First-principles data

| compound | space group | case | functional | remark | relative energy vs. the C2/m ordering with 40% heteroatomic pairs [meV/atom] |
|---|---|---|---|---|---|
| InSb2Se4 | C2/m | C2/m order with 47% unlike pairs | MACE-MPA-0 (machine-learned potential) | doubtful: it includes the strain energy of another functional's geometry | 14.18 |